With r2SCAN+rVV10, we obtain for Tl2VF6 (Fm-3m) a spin polarisation in the vicinity of the Fermi level of 100 % and a largest local spin magnetic moment μ_spin of 0.887 μB.
Calculations on the Pb_Al defect (site 2 of 3) in Al5Co (#164) (substitution level 1/20) with HSE06 (remark: doubtful: the run may have ended in a false, metastable or unconverged electronic or spin state) yield a spin polarisation in the vicinity of the Fermi level of -8.85 %, a net spin magnetisation per cell of 4.067 μB and a largest local spin magnetic moment μ_spin of 1.431 μB.
With PBEsol, we obtain for Ni2Li3NaK2O4 (#21) a spin polarisation in the vicinity of the Fermi level of -96.70 %, a highest zone-center phonon frequency of the computed cell of 688.7 cm^-1 and a largest local spin magnetic moment μ_spin of 0.731 μB.
With PBEsol, we obtain for the Pd_Mn⁰ defect in L12 Pd3Mn (#221) (periodic cell with 32 atoms) (remark: doubtful) a spin polarisation in the vicinity of the Fermi level of 8.25 % and a net spin magnetisation per cell of 34.09 μB.
With HSE06, we obtain for the Fe_Ni defect in Ni2As (#225) (substitution level 1/16) (remark: doubtful) a spin polarisation in the vicinity of the Fermi level of 7.80 % and a net spin magnetisation per cell of 13.15 μB.
With PBEsol, we obtain for Heusler Co2FeGe (#225) (remark: doubtful) a spin polarisation in the vicinity of the Fermi level of -66.44 %.
Calculations on an ultrathin sheet of IrHgCl6 (#5) (2-layer slab) with rev-vdW-DF2 yield a spin polarisation in the vicinity of the Fermi level of -30.55 % and a largest local spin magnetic moment μ_spin of 0.401 μB.
Calculations on Sn2VMoS8 (#156) with mBEEF (remark: doubtful: the average over energy may be far from the value at the Fermi level itself, and can even change the other way) yield a spin polarisation in the vicinity of the Fermi level of 38.60 %.